r2SCAN+rVV10 run on wurtzite polymorph of Al0.83Sc0.17N with 4.17 vacancies per 100 cation sites charge-balanced by 4.17 vacancies per 100 N sites, zero external stress, random alloy modelled by one Al38Sc8N46 SQS finished: mean Z* of Al normal to the c axis = 2.56 e, mean c-axis Born effective charge of Al = 2.68 e, mean Z* of Sc normal to the c axis = 3.00 e, mean c-axis Born effective charge of Sc = 3.21 e, mean Z* of N normal to the c axis = -2.64 e, mean c-axis Born effective charge of N = -2.77 e
r2SCAN+rVV10 run on wurtzite-structure AlN with 27.1% of its cation sites occupied by Sc, (0001) layer biaxially strained by -1%, one Al35Sc13N48 quasirandom cell, no configurational averaging finished: mean Z* of Al normal to the c axis = 2.61 e, mean c-axis Born effective charge of Al = 2.73 e, mean Z* of Sc normal to the c axis = 3.00 e, mean c-axis Born effective charge of Sc = 3.18 e, mean Z* of N normal to the c axis = -2.72 e, mean c-axis Born effective charge of N = -2.85 e
r2SCAN+rVV10 run on wurtzite-phase Al0.67Sc0.33N in which phosphorus occupies 8.33% of the anion positions, zero external stress, random alloy modelled by one Al32Sc16P4N44 SQS finished: mean Z* of Al normal to the c axis = 2.67 e, mean c-axis Born effective charge of Al = 2.70 e, mean Z* of Sc normal to the c axis = 3.05 e, mean c-axis Born effective charge of Sc = 3.47 e, mean Z* of N normal to the c axis = -2.86 e, mean c-axis Born effective charge of N = -2.96 e
r2SCAN+rVV10 run on wurtzite-structure Al0.67Sc0.33N with 16.7% of its cation sites occupied by Y, (0001) layer biaxially strained by +2%, one Al24Sc16Y8N48 quasirandom cell, no configurational averaging finished: mean Z* of Al normal to the c axis = 2.70 e, mean c-axis Born effective charge of Al = 2.80 e, mean Z* of Sc normal to the c axis = 3.01 e, mean c-axis Born effective charge of Sc = 3.39 e, mean Z* of Y normal to the c axis = 3.19 e, mean c-axis Born effective charge of Y = 3.52 e
r2SCAN+rVV10 run on Ca/Hf co-substituted wurtzite Al0.75Sc0.25N with cation-site fractions of 8.33% Ca and 8.33% Hf, zero external stress, random alloy modelled by one Al28Sc12Hf4Ca4N48 SQS finished: mean Z* of Al normal to the c axis = 2.65 e, mean c-axis Born effective charge of Al = 2.76 e, mean Z* of Hf normal to the c axis = 3.55 e, mean c-axis Born effective charge of Hf = 4.12 e, mean Z* of Sc normal to the c axis = 3.02 e, mean c-axis Born effective charge of Sc = 3.32 e
r2SCAN+rVV10 run on wurtzite-phase Al0.67Sc0.33N in which phosphorus occupies 4.17% of the anion positions, zero external stress, random alloy modelled by one Al32Sc16P2N46 SQS finished: mean Z* of Al normal to the c axis = 2.66 e, mean c-axis Born effective charge of Al = 2.71 e, mean Z* of Sc normal to the c axis = 3.00 e, mean c-axis Born effective charge of Sc = 3.37 e, mean Z* of N normal to the c axis = -2.81 e, mean c-axis Born effective charge of N = -2.93 e
r2SCAN+rVV10 run on Al-doped, O-deficient tetragonal ZrO2 (P42/nmc) with Al on 6.25% of cation sites and compensating vacancies on 1.56% of O sites, epitaxially strained to the (001) plane of the polar phase at +1% biaxial strain, in its own lowest-energy orientation, single Zr30Al2O63 SQS (remark: the tetragonal cell is distorted, and is tetragonal only on average) finished: mean Born charge of aluminum = 3.27 e, mean Born charge of zirconium = 5.29 e, mean Born charge of oxygen = -2.62 e
r2SCAN+rVV10 run on Zn/Mo co-substituted wurtzite AlN with cation-site fractions of 12.5% Zn and 4.17% Mo, zero external stress, random alloy modelled by one Al40Zn6Mo2N48 SQS (remark: the gap is narrow, which makes responses unsure) finished: mean Z* of Al normal to the c axis = 2.61 e, mean c-axis Born effective charge of Al = 2.76 e, mean Z* of Zn normal to the c axis = 1.82 e, mean c-axis Born effective charge of Zn = 2.01 e, mean Z* of Mo normal to the c axis = 3.29 e, mean c-axis Born effective charge of Mo = 4.36 e
r2SCAN+rVV10 run on wurtzite-structure AlN with 41.7% of its cation sites occupied by Sc, (0001) layer biaxially strained by -3%, one Al28Sc20N48 quasirandom cell, no configurational averaging finished: mean Z* of Al normal to the c axis = 2.64 e, mean c-axis Born effective charge of Al = 2.76 e, mean Z* of Sc normal to the c axis = 3.05 e, mean c-axis Born effective charge of Sc = 3.13 e, mean Z* of N normal to the c axis = -2.81 e, mean c-axis Born effective charge of N = -2.92 e
r2SCAN+rVV10 run on wurtzite-structure AlN with 50% of its cation sites occupied by Sc, (0001) layer biaxially strained by +2%, one Al24Sc24N48 quasirandom cell, no configurational averaging finished: mean Z* of Al normal to the c axis = 2.69 e, mean c-axis Born effective charge of Al = 3.04 e, mean Z* of Sc normal to the c axis = 3.06 e, mean c-axis Born effective charge of Sc = 3.52 e, mean Z* of N normal to the c axis = -2.87 e, mean c-axis Born effective charge of N = -3.28 e
r2SCAN+rVV10 run on wurtzite-structure AlN with 4.17% of its cation sites occupied by Yb, zero external stress, random alloy modelled by one Al46Yb2N48 SQS finished: mean Z* of Al normal to the c axis = 2.54 e, mean c-axis Born effective charge of Al = 2.69 e, mean Z* of Yb normal to the c axis = 2.91 e, mean c-axis Born effective charge of Yb = 3.13 e, mean Z* of N normal to the c axis = -2.56 e, mean c-axis Born effective charge of N = -2.71 e
r2SCAN+rVV10 run on Mg/Si co-substituted wurtzite AlN with cation-site fractions of 4.17% Mg and 4.17% Si, zero external stress, random alloy modelled by one Al44Mg2Si2N48 SQS finished: mean Z* of Al normal to the c axis = 2.53 e, mean c-axis Born effective charge of Al = 2.69 e, mean Z* of Mg normal to the c axis = 1.81 e, mean c-axis Born effective charge of Mg = 1.95 e, mean Z* of Si normal to the c axis = 3.05 e, mean c-axis Born effective charge of Si = 3.19 e
r2SCAN+rVV10 run on Al/Ta co-substituted HfO2 (monoclinic, P21/c) with cation fractions of 3.12% and 3.12%, respectively, zero external stress, random alloy modelled by one Hf30AlTaO64 SQS finished: mean Born charge of aluminum = 3.49 e, mean Born charge of hafnium = 5.13 e, mean Born charge of tantalum = 6.14 e, mean Born charge of oxygen = -2.56 e
r2SCAN+rVV10 run on wurtzite AlN with Mg on 12.5% of the cation sites and Zr on 12.5% of the cation sites, with the dopants filling whole columns along c, stress-free, Al36Mg6Zr6N48 cell finished: mean Z* of Al normal to the c axis = 2.59 e, mean c-axis Born effective charge of Al = 2.68 e, mean Z* of Zr normal to the c axis = 3.77 e, mean c-axis Born effective charge of Zr = 4.31 e, mean Z* of Mg normal to the c axis = 1.86 e, mean c-axis Born effective charge of Mg = 2.18 e
r2SCAN+rVV10 run on wurtzite Al0.75Sc0.25N with 18.8% Mg on the cation sublattice compensated by V_N on 6.25% of N sites, zero external stress, random alloy modelled by one Al27Sc12Mg9N45 SQS finished: mean Z* of Al normal to the c axis = 2.55 e, mean c-axis Born effective charge of Al = 2.66 e, mean Z* of Mg normal to the c axis = 1.80 e, mean c-axis Born effective charge of Mg = 2.08 e, mean Z* of Sc normal to the c axis = 2.95 e, mean c-axis Born effective charge of Sc = 3.47 e
r2SCAN+rVV10 run on Zn/Hf co-substituted wurtzite AlN with cation-site fractions of 8.33% Zn and 8.33% Hf, (0001) layer biaxially strained by +1%, one Al40Zn4Hf4N48 quasirandom cell, no configurational averaging finished: mean Z* of Al normal to the c axis = 2.58 e, mean c-axis Born effective charge of Al = 2.75 e, mean Z* of Zn normal to the c axis = 1.83 e, mean c-axis Born effective charge of Zn = 1.99 e, mean Z* of Hf normal to the c axis = 3.49 e, mean c-axis Born effective charge of Hf = 4.25 e
r2SCAN+rVV10 run on wurtzite-structure AlN with 16.7% of its cation sites occupied by Sc, (0001) layer biaxially strained by -3%, one Al40Sc8N48 quasirandom cell, no configurational averaging finished: mean Z* of Al normal to the c axis = 2.57 e, mean c-axis Born effective charge of Al = 2.69 e, mean Z* of Sc normal to the c axis = 3.03 e, mean c-axis Born effective charge of Sc = 3.15 e, mean Z* of N normal to the c axis = -2.64 e, mean c-axis Born effective charge of N = -2.76 e
r2SCAN+rVV10 run on wurtzite-structure Al0.67Sc0.33N with 8.33% of its cation sites occupied by Ga, (0001) layer biaxially strained by -3%, one Al28Sc16Ga4N48 quasirandom cell, no configurational averaging finished: mean Z* of Al normal to the c axis = 2.62 e, mean c-axis Born effective charge of Al = 2.72 e, mean Z* of Sc normal to the c axis = 3.05 e, mean c-axis Born effective charge of Sc = 3.15 e, mean Z* of Ga normal to the c axis = 2.61 e, mean c-axis Born effective charge of Ga = 2.80 e
r2SCAN+rVV10 run on wurtzite Al0.75Sc0.25N with Ga on 16.7% of the cation sites, (0001) film at -2% biaxial strain, one quasi-random Al28Sc12Ga8N48 cell finished: mean Z* of Al normal to the c axis = 2.60 e, mean c-axis Born effective charge of Al = 2.70 e, mean Z* of Ga normal to the c axis = 2.62 e, mean c-axis Born effective charge of Ga = 2.76 e, mean Z* of Sc normal to the c axis = 3.03 e, mean c-axis Born effective charge of Sc = 3.19 e
r2SCAN+rVV10 run on Sr/Ge co-substituted wurtzite AlN with cation-site fractions of 12.5% Sr and 12.5% Ge, zero external stress, random alloy modelled by one Al36Sr6Ge6N48 SQS finished: mean Z* of Al normal to the c axis = 2.60 e, mean c-axis Born effective charge of Al = 2.70 e, mean Z* of Ge normal to the c axis = 3.06 e, mean c-axis Born effective charge of Ge = 3.17 e, mean Z* of Sr normal to the c axis = 2.27 e, mean c-axis Born effective charge of Sr = 2.25 e
r2SCAN+rVV10 run on Al-doped, O-deficient tetragonal Hf0.5Zr0.5O2 (P42/nmc) with Al on 12.5% of cation sites and compensating vacancies on 3.12% of O sites, epitaxially strained to the (111) plane of the polar phase at -2% biaxial strain, in its own lowest-energy orientation, single Hf14Zr14Al4O62 SQS (remark: the tetragonal cell is distorted, and is tetragonal only on average) finished: mean Born charge of aluminum = 3.16 e, mean Born charge of hafnium = 5.17 e, mean Born charge of zirconium = 5.23 e, mean Born charge of oxygen = -2.55 e
r2SCAN+rVV10 run on Ca/Hf co-substituted wurtzite AlN with cation-site fractions of 8.33% Ca and 8.33% Hf, (0001) layer biaxially strained by -1%, one Al40Ca4Hf4N48 quasirandom cell, no configurational averaging finished: mean Z* of Al normal to the c axis = 2.57 e, mean c-axis Born effective charge of Al = 2.71 e, mean Z* of Ca normal to the c axis = 2.18 e, mean c-axis Born effective charge of Ca = 2.32 e, mean Z* of Hf normal to the c axis = 3.57 e, mean c-axis Born effective charge of Hf = 4.02 e
r2SCAN+rVV10 run on monoclinic (P21/c) HfO2 with Al on 6.25% of the cation sites and P on 6.25% of the cation sites, stress-free, one quasi-random Hf28Al2P2O64 cell finished: mean Born charge of aluminum = 3.36 e, mean Born charge of hafnium = 5.07 e, mean Born charge of phosphorus = 4.06 e, mean Born charge of oxygen = -2.45 e
r2SCAN+rVV10 run on wurtzite polymorph of Al0.83Sc0.17N with 2.08 vacancies per 100 cation sites charge-balanced by 2.08 vacancies per 100 N sites, zero external stress, random alloy modelled by one Al39Sc8N47 SQS finished: mean Z* of Al normal to the c axis = 2.57 e, mean c-axis Born effective charge of Al = 2.69 e, mean Z* of Sc normal to the c axis = 3.00 e, mean c-axis Born effective charge of Sc = 3.32 e, mean Z* of N normal to the c axis = -2.64 e, mean c-axis Born effective charge of N = -2.80 e